crystal	symmetry	system	theory	remark	result
α-cristobalite SiO2(101) with 4.9 single silanols per nm²	-	surface O atom (bonded to H and Si, and to Ti of the adsorbate; donating an H bond to O; level with the adsorbate-free surface's top heavy atom) beside intact adsorbed TiBr4, coverage 0.61 per nm²	r²SCAN on r²SCAN+rVV10 geometries	-	Bader atomic charge q(O) in the electronic ground state -1.49 e; net Bader charge of the core-ionized oxygen atom, core-hole charge included -0.93 e
aqueous-phase rupture of the Ga–N linkage in Ga(OH)2(H2O)-NHGa(OH)2(H2O), a cluster mimicking GaN, by a pair of HF molecules	-	microsolvated by 3 additional H2O, c(preassociated etchant) = 1 mol/L, entering ligand first adds to the metal center	PBE0-D3(BJ)/SMD//B3LYP-D4	this method missed its lab check; includes the metal's uptake of water; the metal may hold too few waters; forms with a further bridge, which can be much lower, were left out	G_rel of the reactant complex (RC) at 25 °C, with the infinitely separated reactants set to zero -24.7 kJ mol⁻¹; first transition-state free energy with respect to infinitely separated reactants (gallium–fluorine bond formation and hydrogen transfer, 25 °C) -11.4 kJ mol⁻¹; relative Gibbs energy of intermediate 1 (bond intact, new group other than H2O on the metal center, 25 °C, separated reactants = 0) -42.5 kJ mol⁻¹; Gibbs free energy of TS2 (Ga–F bond formation) relative to the separated reactants at 25 °C -0.5 kJ mol⁻¹; Gibbs free energy of the second intermediate (bond intact, new non-water ligand on the metal) relative to the separated reactants at 25 °C -47.7 kJ mol⁻¹; ΔG of the product complex vs. separated reactants (25 °C) -65.1 kJ mol⁻¹
polar orthorhombic (Pca21) ZrO2 with V on 12.5% of the cation sites and N on 6.25% of the anion sites	-	stress-free, one quasi-random Zr28V4O60N4 cell	r²SCAN+rVV10	the polar phase is strongly distorted; a more distorted form of the stress-free polar phase is lower	effective CN of N 1.0; average first-shell bond length of N 1.658 Å
bare W(110)	-	reaction HfCp(NMe2)3 → Hf(C5H5)(NMe2)2* + NMe2* (HfCp(NMe2)3 = (cyclopentadienyl)tris(dimethylamido)hafnium) at a full inhibitor layer of HCOOH (bound by HCOOH → CHO2* + ½ H2; 7.4 per nm²), less one molecule per cell,, 1.48 nm² cell, gas at 10 Pa	transition-state theory on optB88-vdW//r²SCAN+rVV10	not checked against measurements; from a constrained structure, not a true saddle; the final products' energy is unknown; the inhibitors move aside, over an unknown barrier; with estimated vibrations	log10 of the net rate per site in s⁻¹ at 150 °C, ignoring competing reactions -38.9; log10 of the net rate per site in s⁻¹ at 250 °C, ignoring competing reactions -32.8; log10 of the net rate per site in s⁻¹ at 350 °C, ignoring competing reactions -28.7
α-aluminum(III) oxide	R-3c	Ir at an interstitial site, M_tot = 0 μ_B at q = -1, M_tot = 1 μ_B at q = -2	HISS	the same atoms are lower as another defect; one vibration describes it poorly; such barriers missed their lab check, and real ones can be far lower	classical electron capture barrier at charge -1 from the configuration coordinate diagram 0.35 eV
gas-phase reaction SiCl4(NHMe2) → SiCl4 + HNMe2	-	-	r²SCAN-D4//PBE0-D3(BJ)	not checked against measurements	bond dissociation enthalpy (BDE) at 298 K 16.8 kJ mol⁻¹
interstitial H in amorphous In-Ga-Zn oxide (In:Ga:Zn = 1:3:2)	-	mean over sites, Fermi level at the conduction band minimum, against ½H2	HSE06 (relaxed in HSE06)	a learned potential made the glass; not checked against measurements	ΔE_f (charge +1) -0.28 eV; E_f (q = -1, hydride only at q = -1) 0.85 eV
rhodium monotelluride	P63/mmc	Fuchs–Sondheimer p = 0, no grain-boundary scattering, averaged over orientations	r²SCAN with spin–orbit coupling + a Boltzmann size-effect model	not checked against measurements; its bulk resistivity comes from a calculation that missed its lab check	electrical resistivity as a 5 nm thin film at 295 K 39.6 uOhm cm; electrical resistivity as a 10 nm thin film at 295 K 33.7 uOhm cm; electrical resistivity as a 20 nm thin film at 295 K 30.8 uOhm cm; electrical resistivity as a 50 nm thin film at 295 K 29.2 uOhm cm
the aqueous cleavage of the Si-Si bond of SiH(OH)-SiH2 in the ring SiH(OH)(SiH2)4 (a cluster model of amorphous silicon) by OH⁻	-	3 further explicit waters, etchant at 1 mol/L, direct path with no adduct	PBE0-D3(BJ)/SMD//B3LYP-D4	this method missed its lab check; the change with temperature is unreliable; a lower path may exist	base-10 logarithm of the per-bond Eyring rate in s⁻¹ at 80 °C and an etchant concentration of 1 mol L⁻¹ 1.2
HfO2(-111) (monoclinic, hydroxylated, 2.3 terminal OH nm⁻² + 2.3 bridging OH nm⁻²)	-	surface O atom (bonded to 2 H and Hf; donating an H bond to Br; 0.4 Å above the adsorbate-free surface's top heavy atom) beside reacted HBr (split into Br (on Hf) and H (on O)), areal coverage of 0.76 per square nanometer	r²SCAN on r²SCAN+rVV10 geometries	other products may be lower	Bader atomic charge q(O) in the electronic ground state -1.32 e; net Bader charge of the core-ionized oxygen atom, core-hole charge included -0.92 e
lutetium-doped wurtzite AlN (33.3% of cation sites)	-	cell relaxed to zero stress, single Al32Lu16N48 SQS, all units switched together via the layered hexagonal phase	r²SCAN+rVV10	not checked against measurements	ferroelectric switching barrier 167.6 meV per formula unit; total energy change on polarization reversal with the dopant configuration frozen 1.9 meV per formula unit; ferroelectric polarization P_s along c, half of the total reversal 2P_s 109.1 μC cm⁻²
aqueous complex formation ([Al(HO2)(H2O)5]^2+ + HO2^- = [Al(HO2)2(H2O)4]^+ + H2O)	-	ligand, in any protonation state: peroxide	ωB97M-V/SMD//B3LYP-D4 with no outer waters	this method missed its lab check; the method's mean absolute error on like measurements is 8.1 log units	log10 of the stability constant at 25 °C 16.3; standard Gibbs free energy of reaction at 25 °C -93.1 kJ mol⁻¹